Calculated properties

According to r2SCAN+rVV10, La6IrCl11 (space group C2/m) has an E above hull of 0.0 meV per atom, a cohesive energy per atom of 5.15 eV atom⁻¹, a crystallographic density Dx of 4.71 g cm⁻³ and an E_form (SOC) of -2.511 eV atom⁻¹. According to DFT (r2SCAN), AgZnIn2 (space group Amm2) has a formation energy of 0.01 eV atom⁻¹. At the r2SCAN+rVV10 level, Na2MnSe2 (space group Ibam) shows an electron effective mass along a of 0.38 mₑ, a conduction-band effective mass along c of 0.56 mₑ and an effective mass of electrons along the crystallographic b axis of 0.83 mₑ. According to DFT (r2SCAN), GaSbO4 (space group I4_1md) has a Ga-site Vzz of 2.81 ×10²¹ V/m², an asymmetry parameter of the electric field gradient at Ga of 0.16, a Ga NQCC (absolute value) of 11.6 MHz, a highest-frequency Ga NQR line of 5.84 MHz, a Sb-site Vzz of 6.73 ×10²¹ V/m² and an asymmetry parameter of the electric field gradient at Sb of 0.81.